Calculated properties

When Bi2Ba2Se7 (Imma) is calculated with HSE06, the computed band gap is 0.0 eV.